Relaxed structures from a DFT study of a free-standing 0.62 nm diameter [100] nanowire of HfN (Fm-3m); 12 atoms per repeat

They can include metastable forms, forms that only their symmetry keeps from distorting, and reference structures, such as a clean host or a free molecule. Many lattices were held, and may come from another functional.

A wire (6 Hf and 6 N atoms), relaxed in PBEsol:
12
Lattice="4.5065 0 0 0 16 0 0 -8 13.8564" pbc="T F F"
N 0 4.879 4.67
Hf 2.254 4.753 4.773
N 2.254 3.035 5.956
Hf 0.001 3.217 6.139
N 2.253 6.356 6.075
Hf 0 6.202 6.215
Hf 2.254 4.712 7.645
Hf 2.255 1.838 7.664
N 0.002 1.735 7.789
N 0.001 4.877 7.812
Hf 0.002 3.269 9.124
N 2.255 3.128 9.276

A wire (6 Hf and 6 N atoms), relaxed in PBEsol:
12
Lattice="4.5065 0 0 0 16 0 0 -8 13.8564" pbc="T F F"
N 0 4.877 4.628
Hf 2.253 4.728 4.745
N 2.253 3.069 5.997
N 2.253 6.3 6.052
Hf 0 3.254 6.182
Hf 0 6.183 6.2
Hf 2.253 1.817 7.656
Hf 2.253 4.746 7.674
N 0 1.7 7.805
N 0 4.931 7.859
Hf 0 3.272 9.111
N 2.253 3.123 9.228

A wire (6 Hf and 6 N atoms), relaxed in r2SCAN:
12
Lattice="4.5065 0 0 0 16 0 0 -8 13.8564" pbc="T F F"
N 0 4.884 4.619
Hf 2.253 4.729 4.737
N 2.253 3.05 5.98
N 2.253 6.31 6.044
Hf 0 3.239 6.168
Hf 0 6.193 6.198
Hf 2.254 1.807 7.658
Hf 2.253 4.761 7.689
N 0 1.689 7.813
N 0 4.95 7.877
Hf 0 3.271 9.12
N 2.253 3.116 9.238
